Computed values

Aurivillius-phase SrBi2Ta2O9 (space group Cmc21) by an optimally tuned hybrid (PBE-based) → tuned share of exact exchange at short range 25.5 %, spread of the Wannier function that it's tuned on 1.26 Å²